At the PET-OMAD-S+D3(BJ) (machine-learned potential) level, ScSiSe3 (P-31m) (remark: without LO-TO splitting) shows a top optical phonon of 568 cm⁻¹. According to M06-SX, CoGaAl (P42/mmc) (+3% uniaxial strain along [001]) has a density of states within about 0.2 eV of the Fermi level of 0.278 states/eV per atom. According to PET-OMAD-S (machine-learned potential), SrCaY4O8 (No. 38) (+1.2% biaxial strain in the (001) plane) has an energy relative to the unstrained cell of 2.754 meV/atom and a mean in-plane stress, positive in tension of 2.574 GPa. At the PBEsol level, Sr3Al2Sn4 (No. 12) shows an elastic Debye temperature of 226.0 K. According to AM05, HfZrMo4O16 (C2) (+1% biaxial strain in the (001) plane) (remark: doubtful) has a hole mass (harmonic mean over directions) of 2.082 m_e. According to HSE06+D3(BJ), CaSn2Zn3O6 (No. 99) (remark: doubtful) has a computed band gap of 0.7 eV. According to r²SCAN, KTl3I4 (Cmmm) has a lowest optical phonon at the zone centre (negative if imaginary) of 17.94 cm⁻¹. According to HSE06+D3(BJ), HfTaSnTe6 (No. 156) (+2% uniaxial strain along [11-20]) has a density of states within about 0.2 eV of the Fermi level of 0.253 states/eV per atom.